First-principles data

* Al$_4$InP$_5$(100) slab (space group I$\bar{4}$), 13.1 Å slab: r2SCAN surface energy 1.73 J/m2
* BiKSTe(11$\bar{2}$0) slab (space group R3m), 8.6 Å slab: r2SCAN+D3(BJ)+SOC (remark: doubtful: it includes the strain energy of another functional's geometry) surface energy 0.37 J/m2